At the PBE+D3 level, AlB7N8 (space group P-6m2) (at 1 GPa) shows an atomic volume of 9.8 Å3/atom.
At the DFT-r2SCAN level, Si3C (space group R3m) (at 10 GPa) shows an atomic volume of 13.4 Å3/atom.
According to CHGNet 0.3.0 (machine-learned potential), ordered Si$_{0.5}$Ge$_{0.5}$ (space group P$\bar{6}$m2, #187) ((10$\bar{1}$0) in-plane biaxial strain of +2.4%) has an atomic volume of 22.6 Å3/atom.
According to MACE-MPA-0 (machine-learned potential), AlGaO$_{3}$ (space group Cm, #8) ((010) in-plane biaxial strain of -1%) has an atomic volume of 10.1 Å3/atom.